Calculated properties

At the HSE06 level, YPd2Ge2 (P4/nmm) shows a computed band-gap energy of 0.00 eV.